r²SCAN predicts that a C-on-N substitution paired with an O interstitial defect in β-silicon nitride (P6₃/m) (defect charge +1, at the N position coordinated by 3 silicon atoms at 1.73 Å) has a q_Bader(N) averaged over 2 atoms 3.0 Å from the defect center of -2.30 e, a q_Bader(N) averaged over 2 atoms 3.1 Å from the defect center of -2.31 e, a q_Bader(N) for one atom 3.2 Å from the defect center of -2.32 e and a q_Bader(Si) averaged over 2 atoms 3.3 Å from the defect center of 3.08 e.
HSE06 + Boltzmann transport with a constant relaxation time predicts that β-Sr₂GeN₂ (relaxed using the r2SCAN functional, a the shortest axis and c the longest) (remark: the same calculation in r2SCAN missed its lab check on Hall coefficients for a constant mean free path; its Fermi surface is small, so slight doping could change this greatly; this method found a gap on its coarse mesh, which may be false; the mean Hall coefficient's sign depends on the scattering that is assumed; so anisotropic that a polycrystal's value can lie far from the mean) has an ordinary Hall coefficient R_0 at 295 K in a weak field parallel to a (negative for electron-like carriers) of 790 ×10⁻¹⁰ m³/C, a low-field Hall coefficient R_0 for H ∥ b at T = 295 K of 210 ×10⁻¹⁰ m³/C, an ordinary Hall coefficient R_0 in the low-field limit (T = 295 K, H ∥ c, negative for electrons) of 567 ×10⁻¹⁰ m³/C and a 295 K ordinary Hall coeff. (low field, avg. over directions, − for electrons, + for holes) of 522 ×10⁻¹⁰ m³/C.